Computed values

| Compound | Space group | System | Method | Result |
|---|---|---|---|---|
| Nb3 O7 | I4/mmm, no. 139 | along: 0 0 1 | r2SCAN | theoretical tensile strength along c 29.6 GPa; critical strain at the ideal tensile strength 24 % |
| rhodium oxyhydroxide | P21/m, no. 11 | spin polarization neglected | r2SCAN+rVV10 | ρ_calc 6.10 g/cm^3; E_coh 4.47 eV/atom |
| Br8 Mn3 | C2/c, no. 15 | - | r2SCAN+U+rVV10 | largest atom-resolved magnetic moment 4.40 Bohr magnetons; saturation magnetization 0.50 T; Fermi-level spin polarization magnitude 100 %; ferromagnetic stabilization energy relative to the lowest competing magnetic order 6 meV per magnetic atom |
| Cd1 Ge1 Li2 Sn1 | Imma, no. 74 | (013)-oriented surface | r2SCAN | γ_surf 0.52 J m⁻² |